Q: What does r2SCAN give for YGaTe2H2 (space group Pmm2)?
A: The density of states within about 0.2 eV of the Fermi level is 0.187 states/eV per atom.

Q: What does HSE06 give for ordered Hf0.5Ti0.5Cl4 (space group P2)?
A: The calculated smallest direct gap is 3.744 eV.

Q: What does PBE give for BaMgO7S2 (space group Ama2) (remark: doubtful)?
A: The hole mass (harmonic mean over directions) is 2.264 m_e.

Task: estimate the r2SCAN result for TiCrCSi (space group R3m) (at 6 GPa).
Answer: calculated band gap 0.00 eV

Task: estimate the PET-MAD-S 1.6 (machine-learned potential) result for ordered Ge0.75Si0.25 (space group P6_3mc) (remark: without LO-TO splitting).
Answer: highest zone-center phonon 392 cm-1

Task: estimate the LAK result for AlMn2P (space group P2_1) (remark: doubtful: it includes the strain energy of another functional's geometry).
Answer: formation energy -0.09 eV/atom

Task: estimate the PBEsol result for ordered Hf0.25Zr0.75O2 (space group C2/m) (remark: doubtful).
Answer: hole mass (harmonic mean over directions) 0.700 m_e

Task: estimate the GFN1-xTB (tight binding) result for Al3GaP4 (space group P-43m).
Answer: shear modulus (Hill average) 34.21 GPa, Young's modulus (Hill average) 85.77 GPa, elastic constant C11 91.91 GPa, elastic constant C12 41.07 GPa, elastic constant C44 41.73 GPa and Poisson's ratio (Hill average) 0.254

Task: estimate the MS2 result for Al2LaLuO6 (space group R32).
Answer: calculated smallest direct gap 5.343 eV

Task: estimate the PBE result for NiO (space group Fm-3m) (-3% biaxial strain in the (110) plane, other dimensions held).
Answer: mean distance to the nearest neighbour 2.043 Å, shortest distance from O to its first shell of neighbours 2.043 Å and longest distance from O to its first shell of neighbours 2.075 Å

Q: What does LDA give for SnC (tin monocarbide) (space group P-6m2)?
A: The volume is 14.3 Å³/atom.

Q: What does rev-vdW-DF2 give for MoSeTe (space group P-6m2) (+2.4% biaxial strain in the (0001) plane)?
A: The calculated smallest direct gap is 0.384 eV.

Q: What does PBEsol give for a nanosheet of PSe3Ti?
A: The formation energy is -0.55 eV/atom.

Task: estimate the PBE result for ordered In0.5Al0.5As0.5Sb0.25P0.25 (space group Pm) (+1% biaxial strain in the (100) plane).
Answer: lattice constant a 5.952 Å, lattice constant b 4.293 Å, lattice constant c 8.595 Å, density 4.432 g/cm³, mean distance to the nearest neighbour 2.532 Å and shortest distance from P to its first shell of neighbours 2.421 Å

Task: estimate the vdW-DF-cx result for CdZnW2O8 (space group P2) (-3% biaxial strain in the (001) plane).
Answer: calculated band gap 2.81 eV

Task: estimate the PBEsol result for In2NP (space group P3m1) (+1.6% biaxial strain in the (10-10) plane, other dimensions held).
Answer: density of states within about 0.2 eV of the Fermi level 0.134 states/eV per atom, energy relative to the unstrained cell 6.063 meV/atom and mean in-plane stress, positive in tension 3.037 GPa

Experimentally, BN (F-43m) has a Poisson's ratio of 0.12 (cubic), a Knoop hardness of 47 GPa (cubic, HK0.1), a longitudinal speed of sound of 16000 m/s (zinc blende, orientational average, inelastic X-ray scattering), a transverse speed of sound of 11200 m/s (zinc blende, orientational average, inelastic X-ray scattering) and a Debye temperature of 1700 K (zincblende).
Task: estimate the r2SCAN+D4 result for c-boron nitride.
Answer: Poisson's ratio (Hill average) 0.118, Vickers hardness (empirical estimate) 61.36 GPa, longitudinal speed of sound in a polycrystal 16.34 km/s, transverse speed of sound in a polycrystal 10.75 km/s and elastic Debye temperature 1944 K

Task: estimate the MACE-MPA-0 (machine-learned potential) result for Ga2GdInO6 (space group Cm).
Answer: lowest optical phonon at the zone centre (negative if imaginary) 58.35 cm⁻¹

Q: What does RPBE give for C3Si (space group P3m1)?
A: The volume is 8.3 Å³/atom.

Q: What does SevenNet-l3i5 (machine-learned potential) give for LiBiCr4O8 (space group I-4m2) (+1.2% uniaxial strain along [100])?
A: The volume is 11.9 Å³/atom.

Task: estimate the PBE result for TiNbGe2 (space group Cmmm) (+1.2% shear strain between [010] and [001]).
Answer: density of states within about 0.2 eV of the Fermi level 0.524 states/eV per atom, energy relative to the unstrained cell 0.268 meV/atom and shear stress 0.425 GPa

Task: estimate the PET-OMAD-S (machine-learned potential) result for ordered Ge0.5Si0.5O2 (space group P2_12_12) (+1.2% biaxial strain in the (100) plane).
Answer: volume 8.6 Å³/atom

Q: What does LDA give for BaLaO6Ti2 (space group Fm-3m) (+3.38% shear strain between [001] and [110])?
A: The density of states within about 0.2 eV of the Fermi level is 0.244 states/eV per atom, the energy relative to the unstrained cell is 4.372 meV/atom and the shear stress is 3.498 GPa.

Q: What does PBE give for ordered PbCdS1.75Se0.25 (space group Cm) (remark: doubtful: it includes the strain energy of another functional's geometry)?
A: The formation energy is -0.49 eV/atom.

Task: estimate the PBE result for Al3AsSb2 (space group Cm) (remark: doubtful: it includes the strain energy of another functional's geometry).
Answer: formation energy -0.24 eV/atom

Task: estimate the PBEsol result for ferroelectric LiNbO3 (space group R3c) (+2% uniaxial strain along [11-20], other dimensions held).
Answer: electron effective mass 1.25 m_e

Q: What does rev-vdW-DF2 give for Ta2MoCN2 (space group Amm2)?
A: The volume is 11.3 Å³/atom.

Task: estimate the PBEsol result for CCd2Rb4S2 (space group P4/mmm) (at 1.5 GPa).
Answer: volume 26.1 Å³/atom

Task: estimate the MACE-MPA-0 (machine-learned potential) result for Al5InN5P (space group P3m1).
Answer: formation energy -0.96 eV/atom

Task: estimate the r2SCAN result for CaCr3LaO7 (space group P2_1).
Answer: largest spin moment on one atom 2.820 μB

Task: estimate the Stillinger-Weber (force field) result for ordered Hg0.5Zn0.5S0.5Te0.5 (space group R3m).
Answer: elastic constant C44 20.52 GPa, Poisson's ratio (Hill average) 0.366, longitudinal speed of sound in a polycrystal 3.929 km/s, transverse speed of sound in a polycrystal 1.807 km/s and elastic Debye temperature 204.6 K

Task: estimate the r2SCAN result for KNaO (space group F-43m) (at 10 GPa).
Answer: volume 15.2 Å³/atom